Simulation summary

clean (111)B surface of GaAs with 2×2 reconstruction, neutral B atom on Ga's site, periodic surface cell, 1.66 nm² by r2SCAN+rVV10 -> avg. B-host bond length (B in atomic layer 2) 2.12 Å, mean length of the B atom's bonds to the host in the fourth atomic layer 2.16 Å, mean distance from boron in the sixth atomic layer to its bonded host neighbours 2.16 Å